Computed values

[r2SCAN with spin–orbit coupling] CuYSe₂ (P2/m): spin-orbit split-off energy = 0.22 eV, VB spin splitting = 0.00 meV, linear spin-splitting coefficient for holes = 0.00 eV Å, conduction band spin-splitting energy = 0.00 meV, spin-splitting coefficient αCB = 0.00 eV Å
[r2SCAN with spin–orbit coupling] Li2SnSe3 (Cc): spin-orbit split-off energy = 0.34 eV, VB spin splitting = 0.00 meV, linear spin-splitting coefficient for holes = 0.08 eV Å, conduction band spin-splitting energy = 0.00 meV, spin-splitting coefficient αCB = 0.09 eV Å